First-principles data

gas-phase dissociative ionization e⁻ + AlMe2(OH) → AlMe(OH)⁺ + CH3 + 2 e⁻ by ωB97M-V//ωB97X-D3(BJ) (remark: not checked against measurements) -> thermochemical threshold energy at 0 K 10.07 eV
process AgCl(C2H4)(g) + e⁻ → Ag(C2H4)(g) + Cl⁺(g) + 2e⁻ by CCSD(T)//ωB97X-D3(BJ) (remark: not checked against measurements) -> thermochemical threshold energy at 0 K 17.11 eV